CoPtPdNi (Pmmm) by r2SCAN meta-GGA (remark: doubtful: it includes the strain energy of another functional's geometry) → enthalpy of formation -0.06 eV per atom
GeN8Si2Sn3 (Pm, no. 6), -0.75% uniaxial strain parallel to [010] by PET-OMat-S (machine-learned potential) → atomic volume 13.8 Å³/atom
CoNiCuIn (F-43m) by PET-OMat-S (machine-learned potential) (remark: without LO-TO splitting) → highest phonon wavenumber at q = 0 (without LO–TO splitting) 214 cm⁻¹
CoFePt (C2/m, no. 12), (100) biaxial strain, ε = +3% by DFT (PBEsol) → distance from iron to the furthest atom in its first coordination sphere 2.721 Å, strain perpendicular to the (100) plane -2.260 %